Calculated properties

## monoclinic hafnium dioxide, Hf monovacancy paired with an O monovacancy (V<sub>Hf</sub>–V<sub>O</sub>), defect charge -1, S = 1/2, O position (3 × Hf, d<sub>avg</sub> = 2.08 Å), ~C1 point symmetry
PBEsol on HSE06 geometries results
remark: this charge is never the stable one
N↑ − N↓ summed over all Hf atoms: -0.02 electrons
N↑ − N↓ summed over all O atoms: 1.02 electrons